First-principles data

Compound, Symmetry, Case, Method, Remark, Result
TiWO5 (titanium tungsten oxide), Pm, -, PET-OMat-S (machine-learned potential), without LO-TO splitting, highest zone-center phonon 806 cm⁻¹
GeSb2STe3, -, two-dimensional (2D) nanosheet, GGA-PBE, doubtful, electron affinity 4.05 eV
GeGa2Te4, I-4m2, -, LDA, -, formation energy -0.06 eV per atom
Mg2CuZnO4 (magnesium copper zinc oxide), P4mm, constrained to the Mg2CdZnO4 lattice, GGA-PBE, -, magnetic moment 0.10 μB per atom
ordered MgS0.5Te0.5, P3m1, under biaxial strain of +2% in the (0001) plane, SevenNet-0 (machine-learned potential), -, volume 28.9 Å³ per atom
Co2AgInAs7 (cobalt silver indium arsenide), P21/m, -, GGA-PBE, -, lattice constant a 6.765 Å; lattice constant b 10.45 Å; lattice constant c 6.771 Å; β of the conventional cell 109.3 °
Cs2MoLiF6 (cesium molybdenum lithium fluoride), Fm-3m, -, GGA-PBE, doubtful, electron effective mass 7.60 electron masses
intermetallic Au2Cu2InSn, I4mm, under +2.25% shear between [110] and [001], PET-OMAD-S (machine-learned potential), -, energy relative to the unstrained cell 0.728 meV/atom; shear stress 0.582 GPa